aqueous-phase [CdF2(OH)(H2O)3]− (octahedral coordination, spin singlet) was studied in B3LYP-D4/C-PCM with 12 explicit outer waters, where its d_avg(Cd–F) equals 2.268 Å, its average Cd–OH bond length equals 2.246 Å, its mean bond length ⟨Cd–O_w⟩ equals 2.403 Å, its n_HB donated to outer-shell waters equals 6 and its count of accepted hydrogen bonds from outer-sphere water equals 8.